Calculated properties

dried amorphous SiO2, with strained, exposed Si and 1.4 free OH per nm², surface O atom (bonded to H and Si, and to Al of the adsorbate; 0.4 Å below the adsorbate-free surface's top heavy atom) beside intact adsorbed AlMe2(OiPr), coverage 0.69 per nm² | r²SCAN ΔSCF on r²SCAN+rVV10 geometries (remark: its lab check passed, but had no case like this; one small patch, and a learned potential made the glass; the surface is metastable, as it has a lower form; at best metastable, as a reacted form is lower) | core-level O 1s binding energy (from the vacuum level of the adsorbate-free surface, calibrated to one measured line): 540.34 eV | core-level O 1s binding-energy shift (relative to the substrate's own line): 2.17 eV | initial-state part of the O 1s shift (relative to the substrate's own line): 1.76 eV | final-state (screening) part of the O 1s shift (relative to the substrate's own line): 0.41 eV
hydroxylated monoclinic HfO2(-111), with 2.3 terminal OH and 2.3 bridging OH per nm², surface O atom (bonded to Hf, and to Hf of the adsorbate; level with the adsorbate-free surface's top heavy atom) beside the adsorbed product of the step O-H* + O-HfI3* → (O)2HfI2* + HI (earlier: HfI4 binds at O-H and loses I as HI), coverage 0.76 per nm² | PBEsol ΔSCF on r²SCAN+rVV10 geometries (remark: its lab check passed, but had no case like this; the product may have lower forms) | core-level O 1s binding energy (from the vacuum level of the adsorbate-free surface, calibrated to one measured line): 534.73 eV | core-level O 1s binding-energy shift (relative to the substrate's own line): -0.62 eV
a-Al₂O₃ (7.2 OH/nm²), surface O atom (bonded to 3 Al; accepting an H bond from O; 2.9 Å below the adsorbate-free surface's top heavy atom) beside reacted SiHCl3 (split into Cl2H2OSi (with OH from the slab, with no bond to the surface) and Cl (on Al)), coverage 0.90 per nm² | HSE06 ΔSCF on r²SCAN+rVV10 geometries (remark: its lab check passed, but had no case like this; one small patch, and a learned potential made the glass; the surface is metastable, as it has a lower form; other products may be lower) | core-level O 1s binding energy (from the vacuum level of the adsorbate-free surface, calibrated to one measured line): 535.73 eV | core-level O 1s binding-energy shift (relative to the substrate's own line): -0.26 eV